[r2SCAN+rVV10] CaLa3Y2Se6 (C2/m): unscreened plasma energy of free electrons = 4.04 eV, least unscreened plasma energy over polarisations = 3.81 eV, lowest plasmon = 11.46 eV, plasmonic quality −ε1/ε2 at 633 nm = 0.31, sunlight absorbed by an opaque piece = 44 %, daylight through a 10 nm film = 73 %
[r2SCAN+rVV10] CdPaI2F6 (Cmmm): plasma frequency = 3.11 eV, rms Fermi velocity = 13.8 ×10⁵ m/s, resistivity times mean free path = 69.9 ×10⁻¹⁶ Ω m², lowest plasma frequency = 0.01 eV, highest plasma frequency = 5.39 eV, resistivity times mean free path along best axis = 23.3 ×10⁻¹⁶ Ω m²
[HSE06] K3PmSm2Se6 (C2/m) (remark: 4f levels left out): calculated least direct gap = 3.10 eV
[r²SCAN] Ba2Au3Sn4Bi (P-4m2): nearest neighbours (Au–Sn) = 2.71 Å, nearest neighbours (Sn–Bi) = 2.97 Å, nearest neighbours (Ba–Sn) = 3.71 Å
[r²SCAN] Sr4Ag3Zn (Pmm2): absorption of a small sphere in water (400 to 700 nm) = 43 μm²/μm³, absorption of a small sphere in water (700 to 1350 nm) = 6.2 μm²/μm³
[r2SCAN+rVV10] Rb2CdBr4 (P21/m): electron mass (along b) = 0.42 m_e, electron mass (at 5° from c) = 0.43 m_e, electron mass (at 5° from the normal to the bc plane) = 0.48 m_e
[r²SCAN] Fe2CrGe (I4/mmm): magnetisation = 0.42 T, spin polarisation at Fermi level = -82 %
[HSE06] zinc hexafluorostannate (Fm-3m): calculated band gap = 6.03 eV
[HSE06] niahite (NH4MnPO4·H2O): sizes of the largest moments within atomic spheres (Mn) = 4.23 μB
[r2SCAN+U] Tl2FeVF6 (I4/mmm): net moment = 0.00 μB/atom
[r2SCAN+rVV10] Y2ScTe (Amm2): daylight through a 10 nm film = 32 %, width of hyperbolic range = 0.00 eV, mean interband ε2 from 800 to 2500 nm = 33
[r2SCAN+rVV10] RbMg2Cd2Sb3 (P-4m2): mean electron mass = 0.27 m_e
[r2SCAN+rVV10] double perovskite Cs2NaScBr6: electron density of states mass = 11 m_e, effective density of conduction states at 300 K = 9.3e+20 per cm³, distance to the next conduction band = 0.00 eV, hole mass = 1.7 m_e, hole density of states mass = 6.6 m_e, effective density of valence states at 300 K = 4.3e+20 per cm³
[r²SCAN] Ti2Al4C5 (R-3m): states at the Fermi level per eV per atom of its element (Ti 3d) = 0.31, states at the Fermi level per eV per atom of its element (Al 3p) = 0.016, states at the Fermi level per eV per atom of its element (C 2p) = 0.24
[r²SCAN] Nb14MoIr (P4/mmm): reflectance (450 nm) = 59 %, reflectance (550 nm) = 61 %, reflectance (633 nm) = 62 %, reflectance (650 nm) = 62 %
[r2SCAN+rVV10] antiperovskite La3InN: interband ε2 (3 eV) = 7.0, interband ε2 (5 eV) = 9.2